{"formula": "2H-tungsten diselenide", "case": "Mo_i defect", "xc": "DD-RSH-CAM", "dNN(Mo–Se) at q = +3 [Å]": 2.56, "dNN(Mo–Se) at q = +2 [Å]": 2.58, "dNN(Mo–Se) at q = +1 [Å]": 2.63, "dNN(Mo–Se) at q = 0 [Å]": 2.42, "dNN(Mo–Se) at q = -1 [Å]": 2.37}